We ran HSE06 on ZrRuTe in F-43m (+1.6% uniaxial strain along [111]) and found that its calculated energy band gap is 1.8 eV.
We ran HSE03 on InCdAs2 in P2/m and found that its calculated energy band gap is 0.0 eV.
We ran PBEsol on rhombohedral InAlS3 in R3c, No. 161 and found that its calculated energy band gap is 1.6 eV.
We ran HISS on tetragonal FeMn4 in I4/m, No. 87 (under 12 GPa pressure) (remark: doubtful: the run may have ended in a false, metastable or unconverged electronic or spin state) and found that its calculated energy band gap is 0.0 eV.
When cubic Ca3PbF8 in Pm-3m, No. 221 (under biaxial strain of +1.6% in the (001) plane) is calculated with B3PW91, the calculated energy band gap is 6.8 eV.
We ran HSE06 on V2MoCu in P4/mmm and found that its calculated energy band gap is 0.0 eV.
We ran LDA on tetragonal Ba2Cu2CoO2S2 in I4/mmm, No. 139 (under 12 GPa pressure) and found that its calculated energy band gap is 0.0 eV.
We ran HSE06+D3 on rhombohedral F in R-3m, No. 166 (under 6 GPa pressure) and found that its calculated energy band gap is 5.4 eV.
When Cs3Rb5Se4 in Pm (on the lattice of Cs3Rb5Te4) is calculated with HISS+SOC, the calculated energy band gap is 2.5 eV.
When PdSe2Br6 in P-1 (at 4 GPa) is calculated with rVV10, the calculated energy band gap is 0.6 eV.
We ran LC-ωPBE on tetragonal RbNa2CuO2 in I4/mmm, No. 139 (in the CsNa2CuO2 lattice) and found that its calculated energy band gap is 8.5 eV.
When monoclinic ordered TiS1.25Se0.75 in Pm, No. 6 is calculated with rVV10, the calculated energy band gap is 0.0 eV.
Measurements on unstrained KTaO3 (perovskite, Pm-3m) find a band gap of 3.5 eV (approximate). We ran HSE06 on KTaO3 in Pm-3m (+1% uniaxial strain along [110]) and found that its calculated energy band gap is 3.5 eV.
When Zr2InAl in P4/mmm (-0.5% biaxial strain in the (100) plane) is calculated with HSE06, the calculated energy band gap is 0.0 eV.
We ran HISS on hexagonal ScAgGa in P-6m2, No. 187 (under uniaxial strain of +1.5% in the [1-100] direction) and found that its calculated energy band gap is 0.0 eV.
We ran RS-DDH on stannite Ag2ZnSnS4 and found that its calculated energy band gap is 1.4 eV.
When orthorhombic Cu2HgSiSe2S2 in Fmm2, No. 42 is calculated with HSE06, the calculated energy band gap is 1.4 eV.
When rhombohedral Sn3NO4F3 in R3, No. 146 (under 5 GPa pressure) is calculated with rev-vdW-DF2, the calculated energy band gap is 1.3 eV.
When CaCdAsH in P63mc (+1% uniaxial strain along [11-20]) is calculated with B1WC, the calculated energy band gap is 1.9 eV.
We ran HSEsol on IrCu2Al in P2/m and found that its calculated energy band gap is 0.0 eV.
When trigonal Y2CN2O2 in P-3m1, No. 164 is calculated with HSE06, the calculated energy band gap is 5.2 eV.
As measured, Ta2O5 (phase not stated) at ambient pressure has a band gap of 3.9 eV. When Ta2O5 in C2/m (at 3 GPa) is calculated with B1WC, the calculated energy band gap is 3.4 eV.
We ran HSE06 on orthorhombic RbBeCl3 in Cmc21, No. 36 (+2.4% uniaxial deformation along [001], cell otherwise fixed) and found that its calculated energy band gap is 6.7 eV.
We ran PBEsol on TaW5 in Cmmm (at 3 GPa) and found that its calculated energy band gap is 0.0 eV.